DFT results

crystal & space group & system & functional & remark & enthalpy of formation [eV/atom] \\
\hline
Sn3S4Se2 & C2/m & sheet, 1 layer & PET-MAD-S 1.6+D3(BJ) (machine-learned potential) & - & -0.47 \\
CdHgS2 & P3m1 & - & r2SCAN meta-GGA & doubtful: it includes the strain energy of another functional's geometry & -0.52 \\